At the r²SCAN level, a Si-for-O substitution in cubic Fe$_{3}$O$_{4}$ (12.5% Si doping) (remark: doubtful: the cells may be in different spin or electronic states, so their differences needn't come from the stated change) shows a lattice constant a of 8.446 Å, a mean distance from the doped site to its 4 nearest neighbours of 2.252 Å and a change in volume per atom of -0.298 %.

At the PBEsol level, delafossite LaCuO2 in R-3m shows a lattice constant a of 3.819 Å, a lattice constant c of 16.81 Å, a density of 5.502 g/cm³, a mean distance to the nearest neighbour of 1.952 Å and a mean distance from O to its nearest neighbour of 1.795 Å. Experiment gives it a = 3.833, c = 17.092 Å (delafossite).

At the r2SCAN+rVV10 level, Mn$_{2}$CoO$_{6}$ in C2/m, no. 12 (remark: not the ground state) shows a lattice constant a of 11.98 Å, a lattice constant b of 2.840 Å, a lattice constant c of 5.497 Å, a density of 4.788 g/cm³, a mean distance to the nearest neighbour of 1.878 Å and a β of the conventional cell of 100.9 °.

At the PBEsol level, AgF$_{3}$ in Pnma, no. 62 shows a lattice constant a of 5.717 Å, a lattice constant b of 8.003 Å, a lattice constant c of 5.649 Å, a density of 4.237 g/cm³, a mean distance to the nearest neighbour of 2.031 Å and a shortest distance between two atoms of 2.031 Å.

According to r²SCAN, Ni$_{2}$ZnSn$_{4}$ in C2/m, no. 12 has a lattice constant a of 7.390 Å, a lattice constant b of 4.274 Å, a lattice constant c of 8.955 Å, a density of 8.028 g/cm³, a mean distance to the nearest neighbour of 2.592 Å and a mean distance from Sn to its 4 nearest neighbours of 2.685 Å.

At the r²SCAN level, CoPdNi$_{4}$ in P4mm, no. 99 shows a lattice constant a of 2.541 Å, a lattice constant c of 10.59 Å, a density of 9.725 g/cm³, a mean distance to the nearest neighbour of 2.468 Å and a mean distance from Co to its 12 nearest neighbours of 2.549 Å.

According to r²SCAN, Au3Cu in Pm-3m has a lattice constant a of 4.012 Å. Experiment gives Au3Cu (Pm-3m) a = 3.985 Å (cP4).

At the r²SCAN level, a Ta-for-Nb substitution (next to 6 Mo, 6 Nb and 2 W) in Nb$_{5}$W$_{2}$Mo$_{5}$ in C2/m, no. 12 (1 of 15 replaced) shows a lattice constant a of 9.643 Å, a lattice constant b of 4.525 Å, a lattice constant c of 9.666 Å, a mean distance from the doped site to its 14 nearest neighbours of 2.976 Å and a change in volume per atom of -0.006 %.

According to r²SCAN, Mn$_{2}$Fe$_{2}$Co$_{3}$ in I4/mmm, no. 139 has a lattice constant a of 2.804 Å, a lattice constant c of 20.06 Å, a density of 8.387 g/cm³, a mean distance to the nearest neighbour of 2.424 Å and a shortest distance between two atoms of 2.398 Å.

According to PBEsol, Ag$_{2}$PdF$_{4}$ in P2$_{1}$/c, no. 14 has a lattice constant a of 4.017 Å, a lattice constant b of 8.703 Å, a lattice constant c of 5.654 Å, a density of 6.713 g/cm³, a mean distance to the nearest neighbour of 2.093 Å and a β of the conventional cell of 94.80 °.

According to r²SCAN, an In-for-Si substitution in Rh$_{2}$CuSi in P4/mmm, no. 123 (1 of 8 replaced) has a lattice constant a of 2.923 Å, a lattice constant c of 6.017 Å, a mean distance from the doped site to its 8 nearest neighbours of 2.609 Å and a change in volume per atom of 1.969 %.

At the r²SCAN level, BeCdSe2 in I-42d shows a lattice constant a of 5.739 Å and a lattice constant c of 10.81 Å.

According to r²SCAN, CaScSb in I4/mmm, no. 139 has a lattice constant a of 4.535 Å, a lattice constant c of 16.17 Å, a density of 4.131 g/cm³, a mean distance to the nearest neighbour of 3.128 Å and a shortest distance between two atoms of 3.071 Å.

According to r²SCAN, a Co-for-Ni substitution in RhNi$_{2}$Zn$_{3}$ in P4/mmm, no. 123 (1 of 8 replaced) has a lattice constant a of 2.914 Å, a lattice constant c of 8.575 Å, a mean distance from the doped site to its 14 nearest neighbours of 2.651 Å and a change in volume per atom of -0.170 %.

According to r²SCAN, Zr$_{4}$CoAg in P4/mcc, no. 124 has a lattice constant a of 6.619 Å and a lattice constant c of 5.445 Å.

At the PBEsol level, URhIn in P-62m, no. 189 shows a lattice constant a of 7.120 Å, a lattice constant c of 4.110 Å, a density of 12.58 g/cm³, a mean distance to the nearest neighbour of 2.797 Å and a shortest distance between two atoms of 2.704 Å.